1. free-standing (112) slab of tetragonal (P42/nmc) Hf0.5Zr0.5O2 with 8 cation layers, indexed on a 3.6 × 3.6 × 5.2 Å cell, Hf and Zr in alternate planes, with 2 H2O taken up on each face per 37 Å² cell: r2SCAN+rVV10 (remark: not checked against measurements; it may have no barrier to the lower form; sensitive to the arrangement of H; only metastable) average Bader charge per cation in cation layer 7 from the higher-E_vac surface 2.66 e, average Bader charge per cation in cation layer 8 from the higher-E_vac surface 2.68 e